{"formula": "Au5In", "sg": "R32", "xc": "r²SCAN", "density [g/cm3]": 16.85, "decomposition energy ΔE_d (compound minus competing phases) [meV atom⁻¹]": 0, "cohesive energy [eV/atom]": 3.35, "DOS at the Fermi level [per eV per atom]": 0.29}
{"formula": "FeH48Mn8Na7Sr8", "sg": "P1, No. 1", "xc": "r²SCAN", "density [g/cm3]": 2.91, "decomposition energy ΔE_d (compound minus competing phases) [meV atom⁻¹]": 31, "cohesive energy [eV/atom]": 2.61}